formula, case, functional, remark, molecular desorption activation energy from the local Arrhenius slope at 250 °C [eV], log10 of the rate constant for non-dissociative desorption in s⁻¹ at 150 °C, log10 of the rate constant for non-dissociative desorption in s⁻¹ at 250 °C, log10 of the rate constant for non-dissociative desorption in s⁻¹ at 350 °C
"methylated amorphous SiO2 (a model of SiOCH), with 2.8 Si-CH3 and 1.4 OH per nm²", "bis(ethylcyclopentadienyl)ruthenium adsorbed on a full inhibitor layer of butyltrihydroxysilane (bound by Si(nBu)(OH)3 → SiC4H11O3* + H*; 2.8 per nm²), 1.45 nm² cell", transition-state theory on optB88-vdW//r²SCAN+rVV10, not checked against measurements; one patch of a glass that a learned potential made; the slab may have a lower form; with estimated vibrations, 0.98, 6.6, 8.8, 10.3